Computed values

When V_Zn (q = 0) (site 2 of 5) in trigonal MgZn₅Se₂Te₄ [P3m1] (36-atom supercell, referenced to the pure elements) is calculated with LDA (remark: doubtful: it includes the strain energy of another functional's geometry), the defect formation enthalpy ΔH_f is 2.0 eV. We ran HSE12s on the monoclinic SrRh₂As₂(001) surface [P2₁/c] (film 16.7 angstroms in thickness) (remark: doubtful: it includes the strain energy of another functional's geometry) and found that its surface energy σ is 0.9 J/m2. When monoclinic AgZn₄ [C2/m] is calculated with PET-MAD-S 1.6 (machine-learned potential), the volume is 15 A^3/atom. We ran PBEsol on Nᵢ (q = 0) in tetragonal ordered SrMgSi₀.₅Ge₀.₅ [P4mm] (cell size N_atoms = 24) and found that its DOS within ~0.4 eV of E_F is 0.251 states/eV per atom. When the orthorhombic Ti₅Pd(100) surface [Cmmm] (film 4.4 angstroms in thickness) is calculated with r²SCAN+SOC, the work function Φ is 4.0 eV. When tetragonal ScZrRuGa [P4mm] is calculated with PET-OMAD-S (machine-learned potential), the ΔH_f is -0.6 eV atom⁻¹. We ran HSE06 on tetragonal Ta₄Nb₄Co [I4/mmm] and found that its calculated E_g is 0.0 eV. When HfTiO4 [Pnc2] is calculated with LDA, the calculated largest spacing between adjacent energy levels near the Fermi level is 3.173 eV and the calculated electronic gap between occupied and empty levels is 3.173 eV. Experimentally, HfTiO4 (orthorhombic, Pbcn) has an optical gap of 3.42 eV (film, as deposited, indirect allowed transition, XPS Hf:Ti 0.48:0.52, optical absorption).